{"formula": "Y2HfO5", "sg": "Cmcm", "xc": "HSE06+D3", "theoretical least direct gap [eV]": 5.99, "density [g/cm³]": 5.98, "energy above competing phases [meV/atom]": 71}
{"formula": "BaTb2Te4(201) surface", "sg": "Pnma", "xc": "r2SCAN", "remark": "may be polar", "surface energy [J/m²]": 0.57}
{"formula": "Ni3GeS", "sg": "Pmc2_1", "xc": "r²SCAN+rVV10", "shear modulus [GPa]": 43, "Young's modulus [GPa]": 117}
{"formula": "Li2HfO3", "sg": "Cmmm", "experiment": "Li2HfO3 (Cc): density = 6.54 g/cm³ (directly measured, not X-ray density)", "xc": "r2SCAN", "density [g/cm³]": 6.30, "energy above competing phases [meV/atom]": -20, "cohesive energy [eV/atom]": 6.01}
{"formula": "SrNi2Ir3", "sg": "P6/mmm", "xc": "r2SCAN", "ratio of the second-greatest to the greatest of the three principal plasma energies": 1, "share of sunlight that a flat surface absorbs [%]": 29, "transmittance of daylight through a film 10 nm thick [%]": 14, "plasmonic quality −ε1/ε2 at 633 nm": 0.28, "reflectance at 633 nm [%]": 65, "contrast of the reflectance between polarisations at 633 nm [points]": 2}
{"formula": "MgGeAs2(100) surface", "sg": "I-42d", "xc": "r²SCAN+rVV10", "surface energy [J/m²]": 0.90}
{"formula": "NiAs-type ScTe", "sg": "P63/mmc", "xc": "r2SCAN", "least plasma energy over polarisations [eV]": 2.66, "ratio of the second-greatest to the greatest of the three principal plasma energies": 0.68, "share of sunlight that a flat surface absorbs [%]": 58, "transmittance of daylight through a film 200 nm thick [%]": 1, "plasmonic quality −ε1/ε2 at 555 nm": 0.00, "reflectance at 555 nm [%]": 20}
{"formula": "ordered BeGeAs0.5P1.5", "sg": "C2", "xc": "HSE06", "lattice thermal conductivity in its best direction at 300 K by the Boltzmann equation in HSE06 [W/(m K)]": 59.07, "rise in the lattice thermal conductivity in HSE06 at 300 K with one isotope of each element [%]": 12.7}
{"formula": "LaAg2Zn3", "sg": "P6/mmm", "xc": "r2SCAN", "energy of formation [eV per atom]": -0.29}
{"formula": "ordered CuIn0.5Al0.5O2", "sg": "P-3m1", "xc": "r2SCAN", "lattice thermal conductivity along a at 300 K by the Boltzmann equation in r2SCAN [W/(m K)]": 12.48, "lattice thermal conductivity along b at 300 K by the Boltzmann equation in r2SCAN [W/(m K)]": 12.48, "lattice thermal conductivity along c at 300 K by the Boltzmann equation in r2SCAN [W/(m K)]": 22.86, "free path beyond which half of the heat is carried at 300 K by the Boltzmann equation in r2SCAN [nm]": 72.9, "mean lattice thermal conductivity with one isotope of each element at 300 K by the Boltzmann equation in r2SCAN [W/(m K)]": 16.19, "share of the heat-carrying phonons' scattering that is by four-phonon collisions at 300 K by the Boltzmann equation in r2SCAN [%]": 10.9}
{"formula": "FeCo5(010) surface", "sg": "Cmmm", "xc": "r2SCAN", "surface energy [J/m²]": 2.60}
{"formula": "RaZrO3", "sg": "Pm-3m", "xc": "r2SCAN", "electronic permittivity by r2SCAN": 4.56}
{"formula": "HoScOs", "sg": "Pnma", "xc": "r2SCAN", "density [g/cm³]": 10.42, "energy above competing phases [meV/atom]": -5, "states at Fermi level [per eV per atom]": 0.30}
{"formula": "GdCuSi2", "sg": "Cmcm", "xc": "r²SCAN, with independent particles", "film's extinction coefficient k at 365 nm": 2.87, "film's refractive index n at 365 nm": 2.40}
{"formula": "CuSbAs2", "sg": "Pmn2_1", "xc": "r2SCAN", "net moment [μB per atom]": 0.00}
{"formula": "ordered ZnSn0.5Si0.5As2", "sg": "I-4", "xc": "r²SCANh", "electronic permittivity": 11.01, "lowest optical vibration at Γ [cm⁻¹]": 75, "highest vibration at Γ, with the longitudinal shift [cm⁻¹]": 393}
{"formula": "ordered Mg0.5Hg0.5Se", "sg": "Pmn2_1", "xc": "r²SCAN+rVV10", "lattice thermal conductivity along a at 300 K by the Boltzmann equation in r2SCAN [W/(m K)]": 1.06, "lattice thermal conductivity along b at 300 K by the Boltzmann equation in r2SCAN [W/(m K)]": 0.43, "lattice thermal conductivity along c at 300 K by the Boltzmann equation in r2SCAN [W/(m K)]": 0.71, "free path beyond which half of the heat is carried at 300 K by the Boltzmann equation in r2SCAN [nm]": 6.9, "mean lattice thermal conductivity with one isotope of each element at 300 K by the Boltzmann equation in r2SCAN [W/(m K)]": 0.75, "share of the heat-carrying phonons' scattering that is by four-phonon collisions at 300 K by the Boltzmann equation in r2SCAN [%]": 36.8}
{"formula": "Sb2Te2S", "sg": "R-3m", "case": "temperature: 300", "xc": "HSE06+D3", "lattice thermal conductivity along c at 300 K by the Boltzmann equation in HSE06 [W/(m K)]": 1.11}
{"formula": "Cd2Sn2Sb3P", "sg": "C2", "xc": "r²SCAN+rVV10", "energy of formation [eV per atom]": -0.07}
{"formula": "PbHfS3", "sg": "Pnma", "case": "temperature: 300, carriers: electrons, doping: 19", "xc": "phonons at Γ and the response to a field (r²SCAN+rVV10)", "static permittivity, as AMSET was given it": 25.0, "polar phonon's effective energy [meV]": 26}
{"formula": "perovskite BiInO3", "sg": "Pna2_1", "xc": "r²SCANh", "theoretical least direct gap [eV]": 4.33, "theoretical band gap with spin-orbit coupling [eV]": 3.78, "density [g/cm³]": 8.79, "energy above competing phases [meV/atom]": 34}
{"formula": "Tm2GaGe", "sg": "P21/m", "xc": "r2SCAN", "plasma energy in r2SCAN [eV]": 3.61, "resistivity at 300 K of a square wire 8 nm wide in r2SCAN [μΩ cm]": 22.5, "phonon-limited resistivity at 77 K by Ziman's formula in r2SCAN [μΩ cm]": 5.99, "Drude lifetime of the electrons at 300 K in r2SCAN [fs]": 11.1, "rise of the phonon-limited resistivity with temperature at 300 K [% per K]": 0.354, "ratio of the highest to the lowest resistivity by direction in r2SCAN": 6.07}
{"formula": "Bi2SeS2", "sg": "R-3m", "xc": "HSE06+D3", "theoretical least direct gap [eV]": 1.23, "theoretical band gap with spin-orbit coupling [eV]": 0.46, "density [g/cm³]": 7.23, "energy above competing phases [meV/atom]": 52}
{"formula": "Pd6Cd2H", "sg": "Fm-3m", "xc": "r2SCAN", "product of λ and the phonons' mean square energy in r2SCAN, with any correction for spin-orbit coupling [meV²]": 172, "logarithmic mean energy of the phonons that couple in r2SCAN, with any correction for spin-orbit coupling [meV]": 14.5}